Computed values

| Formula | Case | Method | Remark | Harmonic normal-mode frequency [1/cm] |
|---|---|---|---|---|
| α-cristobalite SiO₂(101) surface with 2.4 trimethylsiloxy and 2.4 OH groups per nm² | band of the Si-O stretch of OH bonded to Si (mixed with the motion of the slab's own bonds; one mode per cell) at the reacting site before the step O-H* + SiMe3(NMe2) → O-SiMe3* + HNMe2, cell area 1.6 nm² | rev-vdW-DF2 | such values missed their lab check in r2SCAN+rVV10; one of several forms of this termination | 928 |